formula  space group  system  functional  near-Fermi-level density of states (DOS, window half-width ≈ 0.4 eV) [states/eV per atom]
Sc2PAs  R-3m, #166  Sb(P), 1 in 13  optPBE-vdW  0.155